DFT results

trigonal ordered Cd<sub>0.5</sub>Hg<sub>0.5</sub>Te in P3m1, No. 156, uniaxial [11-20] strain of +1%, laterally clamped
functional: PET-OMAD-S (machine-learned potential)
remark: without LO-TO splitting
ω<sub>max</sub>(Γ): 140 cm-1